First-principles data

compound; theory; remark; result
BAs (110)/Ge (110) heterostructure, lattice match 4; r2SCAN+rVV10 with HSE06 band edges; -; "valence band offset E_v(BAs) − E_v(Ge) -0.219 eV; conduction band offset E_c(BAs) − E_c(Ge) 0.864 eV"
Ba2HfS4 (001)/Mg2V2O7 (010) heterostructure; r2SCAN+rVV10 with HSE06 band edges; -; "valence band offset E_v(Ba2HfS4) − E_v(Mg2V2O7) 2.88 eV; conduction band offset E_c(Ba2HfS4) − E_c(Mg2V2O7) 0.284 eV"
SrSe (100)/Ba2HfS4 (001) heterostructure; r2SCAN+rVV10 with HSE06 band edges; -; "valence band offset E_v(SrSe) − E_v(Ba2HfS4) 0.155 eV; conduction band offset E_c(SrSe) − E_c(Ba2HfS4) 1.47 eV"
cubic HfO2 (111)/SrCaSi (001) heterostructure; r2SCAN+rVV10 with HSE06 band edges; -; "valence band offset E_v(HfO2) − E_v(SrCaSi) -4.27 eV; conduction band offset E_c(HfO2) − E_c(SrCaSi) 0.323 eV"
t-HfO2 (001)/InTaO4 (010) heterostructure; r2SCAN+rVV10 with HSE06 band edges; -; "valence band offset E_v(HfO2) − E_v(InTaO4) 0.221 eV; conduction band offset E_c(HfO2) − E_c(InTaO4) 1.17 eV"
I4/mmm Ca2ZnN2(001) on I-42m Cu2HgSiTe4(110); r2SCAN+rVV10 with HSE06 band edges; -; "valence band offset E_v(Ca2ZnN2) − E_v(Cu2HgSiTe4) 0.268 eV; conduction band offset E_c(Ca2ZnN2) − E_c(Cu2HgSiTe4) 1.17 eV"
P-4m2 Ga2AsP(112) [zincblende (110)] on Fm-3m PbSe(110); r2SCAN+rVV10 with HSE06 band edges; -; "valence band offset E_v(Ga2AsP) − E_v(PbSe) -0.0625 eV; conduction band offset E_c(Ga2AsP) − E_c(PbSe) 1.39 eV"
R-3m NaHoS2(10-14) on P42/mnm SnO2(100); r2SCAN+rVV10 with HSE06 band edges; 4f levels left out; "valence band offset E_v(NaHoS2) − E_v(SnO2) 2.53 eV; conduction band offset E_c(NaHoS2) − E_c(SnO2) 2.78 eV"
AlSb (110)/BaZnO2 (10-10) heterostructure; r2SCAN+rVV10 with HSE06 band edges; -; "valence band offset E_v(AlSb) − E_v(BaZnO2) 2.82 eV; conduction band offset E_c(AlSb) − E_c(BaZnO2) 0.398 eV"
F-43m ZnTe(111)B on Fm-3m Li2O(111); r2SCAN+rVV10 with HSE06 band edges; -; "valence band offset E_v(ZnTe) − E_v(Li2O) 1.23 eV; conduction band offset E_c(ZnTe) − E_c(Li2O) -3.40 eV"
P-31m PbSb2O6(10-11) on Cmcm Ta3N5(001); r2SCAN+rVV10 with HSE06 band edges; -; "valence band offset E_v(PbSb2O6) − E_v(Ta3N5) -1.27 eV; conduction band offset E_c(PbSb2O6) − E_c(Ta3N5) -0.293 eV"
SnSe2 (0001)/BaTe (100) heterostructure; r2SCAN+rVV10 with HSE06 band edges; -; "valence band offset E_v(SnSe2) − E_v(BaTe) -0.899 eV; conduction band offset E_c(SnSe2) − E_c(BaTe) -1.67 eV"
AlF3 (11-20)/trigonal SiO2 (10-11) heterostructure, lattice match 4; r2SCAN+rVV10 with HSE06 band edges; -; "valence band offset E_v(AlF3) − E_v(SiO2) -2.93 eV; conduction band offset E_c(AlF3) − E_c(SiO2) -0.0478 eV"
Ba2ZnN2 (001)/MgO (100) heterostructure, lattice match 2; r2SCAN+rVV10 with HSE06 band edges; -; "valence band offset E_v(Ba2ZnN2) − E_v(MgO) 2.96 eV; conduction band offset E_c(Ba2ZnN2) − E_c(MgO) -2.54 eV"
MgO2H2 (0001)/InP (111)B heterostructure; r2SCAN+rVV10 with HSE06 band edges; -; "valence band offset E_v(MgO2H2) − E_v(InP) -3.56 eV; conduction band offset E_c(MgO2H2) − E_c(InP) 1.60 eV"
SrTiO3 (100)/Bi2TeO6 (010) heterostructure; r2SCAN+rVV10 with HSE06 band edges; -; "valence band offset E_v(SrTiO3) − E_v(Bi2TeO6) 0.284 eV; conduction band offset E_c(SrTiO3) − E_c(Bi2TeO6) 0.654 eV"